First-principles data

RPBE//rev-vdW-DF2 run on Cu(vtms) adsorbed on Cu(111), vtms: vinyltrimethylsilane, SiC5H12 (remark: the same calculation in rev-vdW-DF2 missed its lab check) finished: formation energy w.r.t. Cu(s) + CH₄(g) + SiH₄(g) + H₂(g) = 3.86 eV